DFT results

Compound	Space group	Theory	Computed band gap [eV]
Ba₈Pd₈O₂₃	P1̄	r2SCAN+U	0.74